Computed values

formula, symmetry, method, result, experiment
Si5GeN8, I-4, DFT (PBEsol), mass per unit volume 3.905 g cm⁻³; nearest-neighbor distance averaged over all atoms 1.749 Å; lattice parameter along the a axis 6.498 Å; unit-cell edge length c 6.547 Å; average distance d_avg from Ge to the 4 nearest atoms 1.834 Å; average distance d_avg from Si to the 4 nearest atoms 1.750 Å, -
Al2GaScP4, "Pm, monoclinic", r2SCAN meta-GGA, mass per unit volume 2.793 g cm⁻³; nearest-neighbor distance averaged over all atoms 2.387 Å; lattice parameter along the a axis 6.387 Å; b-axis length 3.915 Å; unit-cell edge length c 13.91 Å; β angle of the conventional unit cell 90.10 deg, -
Rb2SnBrCl5, I4mm, DFT (PBE), mass per unit volume 3.090 g cm⁻³; nearest-neighbor distance averaged over all atoms 2.772 Å; lattice parameter along the a axis 7.470 Å; unit-cell edge length c 10.53 Å; mean nearest-neighbor distance dNN(Cl) 2.477 Å; mean nearest-neighbor distance dNN(Br) 2.633 Å, -
Al3In2ScN6, "P31m, trigonal", DFT (PBEsol), mass per unit volume 4.798 g cm⁻³; nearest-neighbor distance averaged over all atoms 1.948 Å; lattice parameter along the a axis 5.685 Å; unit-cell edge length c 5.435 Å; average distance d_avg from In to the 4 nearest atoms 2.120 Å; average distance d_avg from Sc to the 4 nearest atoms 2.056 Å, -
Pb2Ba3Ge7, "C2/m, monoclinic", r2SCAN meta-GGA, mass per unit volume 6.713 g cm⁻³; nearest-neighbor distance averaged over all atoms 2.932 Å; lattice parameter along the a axis 11.95 Å; b-axis length 7.055 Å; unit-cell edge length c 8.781 Å; β angle of the conventional unit cell 116.9 deg, -
BaNCSI, "P21/m, monoclinic", DFT (PBEsol), mass per unit volume 4.129 g cm⁻³; nearest-neighbor distance averaged over all atoms 2.066 Å; lattice parameter along the a axis 6.131 Å; b-axis length 4.689 Å; unit-cell edge length c 9.075 Å; β angle of the conventional unit cell 96.44 deg, -
La4AsN3, "Pm-3m, cubic", DFT (PBE), mass per unit volume 6.406 g cm⁻³; nearest-neighbor distance averaged over all atoms 2.793 Å; lattice parameter along the a axis 5.586 Å; average distance d_avg from N to the 6 nearest atoms 2.793 Å; average distance d_avg from As to the 6 nearest atoms 2.793 Å, -
Ni3Bi3S8, "R-3m, rhombohedral", DFT (PBE), mass per unit volume 5.917 g cm⁻³; nearest-neighbor distance averaged over all atoms 2.353 Å; lattice parameter along the a axis 7.359 Å; unit-cell edge length c 19.02 Å; average distance d_avg from Ni to the 4 nearest atoms 2.305 Å, -
Nb4TaZrN6, "Cm, monoclinic", r2SCAN meta-GGA, mass per unit volume 9.094 g cm⁻³; nearest-neighbor distance averaged over all atoms 2.227 Å; lattice parameter along the a axis 5.962 Å; b-axis length 5.769 Å; unit-cell edge length c 7.870 Å; β angle of the conventional unit cell 100.9 deg, -
Hg4Te3Se, P-43m, DFT (PBE), mass per unit volume 7.409 g cm⁻³; nearest-neighbor distance averaged over all atoms 2.800 Å; lattice parameter along the a axis 6.568 Å; average distance d_avg from Se to the 4 nearest atoms 2.754 Å; average distance d_avg from Te to the 4 nearest atoms 2.875 Å, -
NbW7C8, Fm-3m, DFT (PBEsol), mass per unit volume 14.81 g cm⁻³; nearest-neighbor distance averaged over all atoms 2.171 Å; lattice parameter along the a axis 8.715 Å; average distance d_avg from Nb to the 6 nearest atoms 2.200 Å; average distance d_avg from W to the 6 nearest atoms 2.176 Å, -
Li4GeS4, Cmcm, DFT (PBE), mass per unit volume 2.220 g cm⁻³; nearest-neighbor distance averaged over all atoms 2.317 Å; lattice parameter along the a axis 9.622 Å; b-axis length 9.157 Å; unit-cell edge length c 7.764 Å; average distance d_avg from S to the 5 nearest atoms 2.428 Å, "Li4GeS4 (orthorhombic, Pnma): density = 2.255 g/cm³ (X-ray density)"
ordered ScAl0.5Ga1.5As3, "P31m, trigonal", DFT (PBEsol), mass per unit volume 4.371 g cm⁻³; nearest-neighbor distance averaged over all atoms 2.479 Å; lattice parameter along the a axis 7.100 Å; unit-cell edge length c 6.749 Å; average distance d_avg from Al to the 4 nearest atoms 2.446 Å; average distance d_avg from Sc to the 4 nearest atoms 2.598 Å, -
KRb3F2Cl2, Pm, DFT (PBE), mass per unit volume 2.603 g cm⁻³; nearest-neighbor distance averaged over all atoms 2.803 Å; lattice parameter along the a axis 6.189 Å; b-axis length 6.319 Å; unit-cell edge length c 6.597 Å; β angle of the conventional unit cell 90.16 deg, -
Cu4ScY3, "Im-3m, cubic", DFT (PBE), mass per unit volume 5.820 g cm⁻³; nearest-neighbor distance averaged over all atoms 2.971 Å; lattice parameter along the a axis 6.861 Å; average distance d_avg from Y to the 8 nearest atoms 2.971 Å; average distance d_avg from Sc to the 8 nearest atoms 2.971 Å, -
NbTaO5, "Pmc21, orthorhombic", DFT-LDA, mass per unit volume 5.036 g cm⁻³; nearest-neighbor distance averaged over all atoms 1.845 Å; lattice parameter along the a axis 3.518 Å; b-axis length 5.600 Å; unit-cell edge length c 11.85 Å; average distance d_avg from Ta to the 5 nearest atoms 1.910 Å, -